First-principles data

Formula; System; Method; d_min(Cl_ads···Br_surf), nonbonded [Å]; Largest change in Si–Cl bond distance upon adsorption [Å]; Largest change in Si–H bond distance upon adsorption [Å]
SiH2Cl2 adsorbed on Br-terminated Si(100)-(2×1) with one Br per dimer atom; coverage 0.85 per nm², intact; r2SCAN+rVV10; 3.71; 0.007; -0.001